Computed values

* ScSnSbTe4 (space group R3m), +2% uniaxial strain along [0001]: rVV10 (remark: without LO-TO splitting) highest optical phonon frequency at Γ 214 cm-1
* silver cadmium aluminum selenide AgCdAlSe3 (space group Cm): r2SCAN (remark: without LO-TO splitting) highest optical phonon frequency at Γ 384 cm-1
* scandium palladium magnesium silicide Sc3Pd2Mg3Si (space group P-62m): HSE06 (remark: without LO-TO splitting) highest optical phonon frequency at Γ 344 cm-1
* gold silver indium oxide AuAgIn2O4 (space group P-6m2), external pressure of 4 GPa: HISS (remark: without LO-TO splitting) highest optical phonon frequency at Γ 723 cm-1
* BeCdGe2As4 (space group I-4), ε = +2% along [001], all other strain components zero: PBEsol (remark: without LO-TO splitting) highest optical phonon frequency at Γ 469 cm-1
* cobalt telluride CoTe (space group P63/mmc), fixed CrTe cell: HSE06 (remark: doubtful; without LO-TO splitting) highest optical phonon frequency at Γ 172 cm-1
* IrSiS (space group P21/c): r2SCAN (remark: without LO-TO splitting) highest optical phonon frequency at Γ 526 cm-1
* rubidium lanthanum fluoride Rb3LaF6 (space group C2/m): r2SCAN (remark: without LO-TO splitting) highest optical phonon frequency at Γ 431 cm-1
* AgAl3As2Se2 (space group P-4m2): r2SCAN (remark: without LO-TO splitting) highest optical phonon frequency at Γ 403 cm-1
* Y-Ru-Ir compound YRuIr (space group Imma), (001) in-plane biaxial strain of +1.5%: PBEsol (remark: without LO-TO splitting) highest optical phonon frequency at Γ 238 cm-1
* Ge6SiC (space group R3m), -1% uniaxial strain along [0001]: r2SCAN (remark: without LO-TO splitting) highest optical phonon frequency at Γ 751 cm-1
* barium lanthanum copper oxide BaLaCuO4 (space group I4mm), (001) in-plane biaxial strain of +3%: r2SCAN (remark: without LO-TO splitting) highest optical phonon frequency at Γ 503 cm-1
* ZnIn4N4S (space group R3m): PBEsol (remark: without LO-TO splitting) highest optical phonon frequency at Γ 587 cm-1
* tantalum tungsten niobium carbide Ta2WNbC2 (space group Pm): PBEsol (remark: without LO-TO splitting) highest optical phonon frequency at Γ 696 cm-1
* Re2MoS5Se (space group Cm): rVV10 (remark: without LO-TO splitting) highest optical phonon frequency at Γ 397 cm-1
* silver copper titanium selenide Ag2Cu2TiSe4 (space group I-42m): HSE06 (remark: without LO-TO splitting) highest optical phonon frequency at Γ 330 cm-1
* alpha-Al4SiC4, (0001) in-plane biaxial strain of +1.5%: r2SCAN (remark: without LO-TO splitting) highest optical phonon frequency at Γ 919 cm-1
* cesium bismuth fluoride CsBiF4 (space group P4/mmm): SevenNet-l3i5 (machine-learned potential) (remark: without LO-TO splitting) highest optical phonon frequency at Γ 366 cm-1
* RbLi2SbBr6 (space group R-3), (0001) in-plane biaxial strain of +1.6%: r2SCAN (remark: without LO-TO splitting) highest optical phonon frequency at Γ 251 cm-1
* bismuth scandium sulfide BiScS3 (space group P21/m): r2SCAN (remark: without LO-TO splitting) highest optical phonon frequency at Γ 345 cm-1
* hafnium niobium phosphide HfNb3P2 (space group I4mm): PBEsol (remark: without LO-TO splitting) highest optical phonon frequency at Γ 380 cm-1
* V2MoAu (space group P4/mmm), on the lattice of Ti2MoAu: r2SCAN (remark: without LO-TO splitting) highest optical phonon frequency at Γ 252 cm-1
* niobium ruthenium silicide NbRu3Si2 (space group P4/mmm): PET-OMat-S (machine-learned potential) (remark: without LO-TO splitting) highest optical phonon frequency at Γ 393 cm-1
* MoIr3 (space group P63/mmc), -0.75% biaxial strain in the (0001) plane: HSE06 (remark: without LO-TO splitting) highest optical phonon frequency at Γ 219 cm-1
* ordered In0.25Al0.25Ga0.5As (space group Amm2): PBEsol (remark: without LO-TO splitting) highest optical phonon frequency at Γ 348 cm-1
* Rh-Pt-Ni-Al compound Rh2PtNiAl4 (space group R-3m), [1-100], [0001] shear strain component = +3%: PBEsol (remark: without LO-TO splitting) highest optical phonon frequency at Γ 342 cm-1
* Li3NbO4 (space group I4/mmm), +1.5% biaxial strain in the (110) plane: PBEsol (remark: without LO-TO splitting) highest optical phonon frequency at Γ 679 cm-1
* vanadium gallium carbide V2GaC (space group P63/mmc), ε = +3.6% along [11-20], all other strain components zero: PBEsol (remark: without LO-TO splitting) highest optical phonon frequency at Γ 718 cm-1
* Mg4Zn2S4TeSe (space group Cm), +3% shear strain between [001] and [010]: r2SCAN (remark: without LO-TO splitting) highest optical phonon frequency at Γ 352 cm-1
* Ag2CO3 (space group P21/m), [001], [010] shear strain component = +2.25%: HISS (remark: without LO-TO splitting) highest optical phonon frequency at Γ 1617 cm-1
* calcium cobalt oxide Ca2CoO3 (space group P-3m1), fixed Ca2MnO3 cell: PBEsol (remark: without LO-TO splitting) highest optical phonon frequency at Γ 478 cm-1
* LaSeCl (space group Pnma): r2SCAN (remark: without LO-TO splitting) highest optical phonon frequency at Γ 234 cm-1